First-principles data

With r²SCAN, we obtain for Ca2HfCrC2N2 (space group No. 194) a formation energy of -0.94 eV/atom.
Calculations on Sr2La2Mn3AlSi4B12 (space group C2) with r²SCAN yield a formation energy of -0.53 eV/atom.
With r2SCAN+rVV10, we obtain for SnIrTeSe6 (space group No. 148) a formation energy of -0.29 eV/atom.
With r2SCAN+rVV10, we obtain for Fe2SiO3Se (space group Pbam) a formation energy of -1.75 eV/atom.
Calculations on In2SnO5 (space group No. 11) with r2SCAN+rVV10 yield a formation energy of -1.78 eV/atom.
With r²SCAN, we obtain for RbLiO2 (space group No. 67) a formation energy of -1.32 eV/atom.
With r²SCAN, we obtain for PbTi13N13 (space group P4/nmm) a formation energy of -1.82 eV/atom.
With r²SCAN, we obtain for Ca2TiVN4 (space group No. 11) a formation energy of -1.48 eV/atom.
Calculations on Be15Si2P10 (space group No. 44) with r²SCAN yield a formation energy of -0.26 eV/atom.
With r²SCAN, we obtain for Al7C (space group No. 123) a formation energy of 0.26 eV/atom.
Calculations on AlSiNSeF2 (space group No. 14) with r2SCAN+rVV10 yield a formation energy of -2.23 eV/atom.
Calculations on Ca2Cu3Mn3Ti2Tc6O24 (space group No. 148) with r2SCAN+U yield a formation energy of -2.08 eV/atom.
Calculations on WNiCu2 (space group No. 147) with r²SCAN yield a formation energy of 0.04 eV/atom.
With r2SCAN+rVV10, we obtain for Ag5AlS4 (space group P21) a formation energy of -0.36 eV/atom.
Calculations on Mn2NbO6 (space group No. 102) with r2SCAN+U yield a formation energy of -2.32 eV/atom.
Calculations on CuGaAl2O5 (space group No. 11) with r²SCAN yield a formation energy of -2.49 eV/atom.
With r²SCAN, we obtain for Ca3TiO5 (space group No. 62) a formation energy of -3.25 eV/atom.
Calculations on Li2NiB2 (space group P4/mbm) with GGA-PBEsol yield a formation energy of 0.15 eV/atom.
In the lab, LaP (Fm-3m) shows a formation enthalpy of -72.2 kcal/mol (NaCl type). Calculations on B1 LaP with r2SCAN+rVV10 yield a formation energy of -1.82 eV/atom.
Calculations on HfTiSe3 (space group R-3) with r2SCAN+rVV10 yield a formation energy of -1.37 eV/atom.
In the lab, HgS (F-43m) shows a formation enthalpy of -53.6 kJ/mol (metacinnabar, 298.15 K). Calculations on β-HgS (space group F-43m) with r2SCAN+rVV10 yield a formation energy of -0.20 eV/atom.
Calculations on CoNi3Be4 (space group Cmmm) with r²SCAN yield a formation energy of -0.43 eV/atom.
Calculations on Zn4HfN4 (space group No. 15) with r²SCAN yield a formation energy of -0.53 eV/atom.
Calculations on LiZn2ScS4 (space group P3m1) with r2SCAN+rVV10 yield a formation energy of -1.44 eV/atom.
Calculations on Mo4Ir5Ge (space group No. 51) with r²SCAN yield a formation energy of -0.27 eV/atom.
Calculations on Co2IrO4 (space group No. 20) with r2SCAN+U yield a formation energy of -1.10 eV/atom.
In the lab, La2O3 (hexagonal, P-3m1) shows a formation enthalpy of -428.7 kcal/mol, or -3.718 eV/atom (298.15 K). Calculations on La2O3 (space group No. 62) with r²SCAN yield a formation energy of -3.61 eV/atom.
Calculations on KMn2H6 (space group No. 225) with r²SCAN yield a formation energy of -0.03 eV/atom.
With HSE, we obtain for Cu2FeF6 (space group P21/c) a formation energy of -2.10 eV/atom.
Calculations on YVI5 (space group P2/c) with r2SCAN+U+rVV10 yield a formation energy of -1.25 eV/atom.
Calculations on BaAu2NbS4 (space group No. 8) with r²SCAN yield a formation energy of -1.11 eV/atom.
Calculations on Cu3Sn2O5 (space group P21/c) with r2SCAN+rVV10 yield a formation energy of -1.25 eV/atom.